First-principles data

PBEsol gives LaNi$_{2}$In (P6$_{3}$/mmc, No. 194) a calculated band-gap energy of 0.00 eV.
PBEsol gives MgCd$_{2}$WN$_{4}$ (I$\bar{4}$2m, No. 121) (using the MgZn$_{2}$WN$_{4}$ cell parameters) a calculated direct band gap of 2.699 eV.